Simulation summary

Calculations on InNbS₄ (space group P2/c) with hybrid DFT (HSE06) yield a mean In–neighbor distance (6 nearest neighbors) of 2.636 angstrom.

Calculations on YSc₂In₂N₅ (space group Cm) with DFT (r2SCAN) yield a mean In–neighbor distance (6 nearest neighbors) of 2.340 angstrom.

With hybrid DFT (HSE06), we obtain for ordered In₀.₅Ga₀.₅AsO₄ (space group Immm) a mean In–neighbor distance (6 nearest neighbors) of 2.092 angstrom.

Calculations on InNbO₄ (space group C2/m) with DFT (r2SCAN) yield a mean In–neighbor distance (6 nearest neighbors) of 2.177 angstrom.

Calculations on WInO₄ (space group C2/m) with hybrid DFT (HSE06) yield a mean In–neighbor distance (6 nearest neighbors) of 2.141 angstrom.

With DFT (r2SCAN), we obtain for Al₂InSe₂S₂ (space group Cm) a mean In–neighbor distance (6 nearest neighbors) of 2.721 angstrom and a mean Al–neighbor distance (6 nearest neighbors) of 2.567 angstrom.

With DFT (r2SCAN), we obtain for ScIn₂AuO₆ (space group P1̄) a mean In–neighbor distance (6 nearest neighbors) of 2.232 angstrom.

Calculations on YInBr₆ (space group C2) with HSE06+D3 yield a mean In–neighbor distance (6 nearest neighbors) of 2.694 angstrom and a mean Y–neighbor distance (6 nearest neighbors) of 2.797 angstrom.

Calculations on InAt3 (space group C2/m) with r2SCAN+D3(BJ) yield a mean In–neighbor distance (6 nearest neighbors) of 3.030 angstrom.